Q: What does GGA-PBEsol give for HfNb2N3 (space group I4/mmm) (-1% uniaxial strain along [001])?
A: The mean strain normal to the load axis is 0.147 %.

Task: estimate the PBE+D3(BJ) result for hexagonal zinc indium sulfide (space group P63mc) (-1% uniaxial strain along [1-100]).
Answer: mean strain normal to the load axis 0.313 %

Q: What does DFT-LDA give for AuCu2 (space group P-3m1) (-1% uniaxial strain along [0001])?
A: The mean strain normal to the load axis is 0.320 %.

Q: What does PBE+D3(BJ) give for VSn2S3Se3 (space group P3m1) (-3.6% uniaxial strain along [1-100])?
A: The mean strain normal to the load axis is 1.146 %.

Q: What does GGA-PBEsol give for Ga5AlN6 (space group P3m1) (+1% uniaxial strain along [11-20])?
A: The mean strain normal to the load axis is -0.248 %.

Task: estimate the PBE+D3(BJ) result for MgBrI (space group P3m1) (-1.6% uniaxial strain along [11-20]).
Answer: mean strain normal to the load axis 0.376 %

Task: estimate the GGA-PBEsol result for NaLiNb2O6 (space group R3) (-2% uniaxial strain along [0001]).
Answer: mean strain normal to the load axis 0.524 %

Q: What does GGA-PBE give for SnSi5C6 (space group P3m1) (+2.4% uniaxial strain along [0001])?
A: The mean strain normal to the load axis is -0.224 %.

Task: estimate the GGA-PBEsol result for Ga2NP (space group R3m) (-2.4% uniaxial strain along [0001]).
Answer: mean strain normal to the load axis 0.582 %

Q: What does GGA-PBE give for Rb3K3Au2O2 (space group P-4m2) (+1.2% uniaxial strain along [110])?
A: The mean strain normal to the load axis is -0.316 %.

Task: estimate the GGA-PBE result for Ti2Ga (space group P63/mmc) (+1% uniaxial strain along [11-20]).
Answer: mean strain normal to the load axis -0.275 %

Q: What does GGA-PBE give for HgZnSeTe (space group R3m) (-2% uniaxial strain along [0001])?
A: The mean strain normal to the load axis is 0.548 %.

Task: estimate the GGA-PBEsol result for Ag3Cd (space group P63/mmc) (-0.75% uniaxial strain along [0001]).
Answer: mean strain normal to the load axis 0.236 %

Task: estimate the GGA-PBEsol result for Mn2SeTe (space group P-6m2) (-1.2% uniaxial strain along [0001]).
Answer: mean strain normal to the load axis 0.402 %

Q: What does r2SCAN meta-GGA give for BaFe2TiO6 (space group R3) (+1% uniaxial strain along [0001])?
A: The mean strain normal to the load axis is -0.211 %.

Task: estimate the GGA-PBEsol result for ScTaPd6 (space group P4/mmm) (+3% uniaxial strain along [110]).
Answer: mean strain normal to the load axis -0.858 %

Task: estimate the GGA-PBEsol result for Tl2SbBi (space group P4/mmm) (-2% uniaxial strain along [001]).
Answer: mean strain normal to the load axis 0.639 %

Task: estimate the GGA-PBE result for ScFeGe (space group P-62m) (+1.6% uniaxial strain along [0001]).
Answer: mean strain normal to the load axis -0.482 %

Task: estimate the PBE+D3(BJ) result for zirconium diselenide (space group P-3m1) (-3% uniaxial strain along [11-20]).
Answer: mean strain normal to the load axis 0.487 %

Task: estimate the GGA-PBE result for Mn2Co3Ni3 (space group P-4m2) (+2% uniaxial strain along [001]).
Answer: mean strain normal to the load axis -0.619 %

Q: What does GGA-PBEsol give for Li2NbBiO6 (space group R-3) (+1.5% uniaxial strain along [0001])?
A: The mean strain normal to the load axis is -0.475 %.

Task: estimate the GGA-PBEsol result for LiSrGaP2 (space group I-4m2) (+1% uniaxial strain along [110]).
Answer: mean strain normal to the load axis -0.276 %

Q: What does GGA-PBEsol give for Hf2Si2PI (space group P4mm) (-2% uniaxial strain along [001])?
A: The mean strain normal to the load axis is 0.375 %.

Q: What does PBE+D3(BJ) give for Hf4SSe6Te (space group P3m1) (+3% uniaxial strain along [1-100])?
A: The mean strain normal to the load axis is -0.523 %.

Task: estimate the GGA-PBEsol result for PdPtTe2 (space group Pmmm) (+1.5% uniaxial strain along [001]).
Answer: mean strain normal to the load axis -0.900 %

Q: What does PBE+D3(BJ) give for Mo3ReS8 (space group P-6m2) (-1.5% uniaxial strain along [1-100])?
A: The mean strain normal to the load axis is 0.272 %.

Q: What does PBE+D3(BJ) give for K4SrSe2F2 (space group P4/mmm) (+1.2% uniaxial strain along [001])?
A: The mean strain normal to the load axis is -0.009 %.

Task: estimate the PBE+D3(BJ) result for AlB2N2P (space group Cm) (-1.5% uniaxial strain along [001]).
Answer: mean strain normal to the load axis -0.032 %

Q: What does GGA-PBEsol give for α-B (space group R-3m) (+3% uniaxial strain along [1-100])?
A: The mean strain normal to the load axis is -0.370 %.

Q: What does GGA-PBE give for NaMn2InTe4 (space group I-42m) (+4.5% uniaxial strain along [110])?
A: The mean strain normal to the load axis is -1.805 %.

Q: What does GGA-PBEsol give for MgCd4Se2Te3 (space group I-4m2) (-1.5% uniaxial strain along [110])?
A: The mean strain normal to the load axis is 0.637 %.

Q: What does GGA-PBEsol give for CaTi4P6O24 (space group R-3) (+0.75% uniaxial strain along [0001])?
A: The mean strain normal to the load axis is -0.376 %.